## non-crystalline In–Ga–Zn oxide with [In]:[Ga]:[Zn] = 2:1:1, O atom (bonded to 3 In and 1 Zn; 3.56 Å from the defect) at an O vacancy holding one H (charge +1; as H on metal; the missing O was bonded to 2 In and 2 Zn; nearest metals Zn at 2.0 Å, In at 2.2 Å, In at 2.2 Å, Zn at 2.5 Å and Zn at 3.5 Å)
DFT (r2SCAN) results
remark: not checked against measurements; a learned potential made the glass; without the cell's charged background, about 0.2 eV higher per unit of positive charge; with the core hole its sign may differ
O 1s XPS binding energy shift (initial-state approximation) referenced to the mean of all O sites in the defect-free film: 0.62 eV
initial-state contribution to the O 1s binding energy shift, referenced to the same atom with no defect present: 0.11 eV

## zinc-blende BN, boron–nitrogen divacancy, charge -1, spin 1/2, about Cs symmetry, nucleus: N with 4 B at 1.56 to 1.59 Å, 2.45 Å from the atom with the most spin, mean of 2 alike
DD-PBE0 on HSE06 geometries results
a$_{iso}$(¹⁴N): 7.35 MHz
nitrogen-14 anisotropic hyperfine parameter (A∥ − a)/2: 2.42 MHz
¹⁴N NQCC: 0.17 MHz
spin density integrated over the atom's Voronoi cell: 0.038 electrons

## SiH$_2$⁺ + SiH$_3$ + 2e⁻ channel in electron ionization of gas-phase Si$_2$H$_5$
r²SCAN-D4//ωB97X-D3(BJ) results
remark: not checked against measurements
thermodynamic threshold (T = 0 K): 11.52 eV

## amorphous oxide of In and Zn in the atomic ratio 1:2, In atom (with a share of the trapped electrons; neighbours O at 2.17, 2.20, 2.34 and 2.45 Å; nearest metal Zn at 2.68 Å; 2.53 Å from the defect) at interstitial H (charge -1; as a hydroxyl; nearest metals Zn at 2.5 Å, Zn at 2.5 Å, In at 2.5 Å, Zn at 2.6 Å and Zn at 2.8 Å)
DFT (r2SCAN) results
remark: not checked against measurements; a learned potential made the glass; metals trap two of the electrons, and in HSE06 such forms are almost never as stable as charge +1; without the cell's charged background, about 0.2 eV higher per unit of positive charge; with the core hole its sign may differ
In 1s XPS binding energy shift (initial-state approximation) referenced to the mean of all In sites in the defect-free film: 0.48 eV
initial-state contribution to the In 1s binding energy shift, referenced to the same atom with no defect present: 0.29 eV